formula & space group & functional & formation energy from the elements [eV atom⁻¹] \\
\hline
Zr$_3$AsTe$_3$ & P2$_1$/m & DFT-r2SCAN & -1.14 \\
SnCrLiO$_4$ & Imma & DFT-HSE06 & -2.04 \\